Within HSE06, Pt4Ag3Sn [I4/mmm] (+2.4% biaxial strain in the (110) plane, other dimensions held) (remark: doubtful: the k-mesh, or the interpolation on it, may be too coarse) is found to have a density of states within about 0.2 eV of the Fermi energy of 0.325 states/eV per atom.
TaFeLaBaO6 [#82] was studied in MS2, where its computed energy band gap equals 0.00 eV.
Within r2SCAN, La2Ni2SnSiC2 [P4mm] is found to have a c33 of 186.6 GPa, a c44 of 44.29 GPa, a Poisson's ratio (Voigt–Reuss–Hill average) of 0.312, a polycrystalline longitudinal elastic wave velocity vl of 5.196 km s⁻¹, a transverse sound velocity vt of the polycrystalline aggregate of 2.716 km s⁻¹ and a Debye temperature from elastic wave velocities of 347.4 K.
Within PET-OMat-S (machine-learned potential), BeCs2Si [#63] is found to have a formation energy of 0.18 eV per atom.
Cr3B4 [#71] (at 12 GPa) was studied in PBEsol, where its density of states within about 0.2 eV of the Fermi energy equals 0.608 states/eV per atom.
KNbSe2 [P63/mmc] was studied in PBEsol, where its c33 equals 132.1 GPa, its c44 equals 39.24 GPa, its Poisson's ratio (Voigt–Reuss–Hill average) equals 0.236, its polycrystalline longitudinal elastic wave velocity vl equals 4.679 km s⁻¹, its transverse sound velocity vt of the polycrystalline aggregate equals 2.749 km s⁻¹ and its Debye temperature from elastic wave velocities equals 322.8 K.
pyrite-type plumbic oxide (under biaxial strain of -0.5% in the (001) plane) was studied in PBEsol, where its computed energy band gap equals 0.00 eV. Measurements on unstrained PbO2 (β, P42/mnm) find an optical gap of 1.7 eV.
Within LDA, Cu2Se3 [R-3m] (remark: doubtful: it includes the strain energy of another functional's geometry) is found to have a formation energy of -0.05 eV per atom.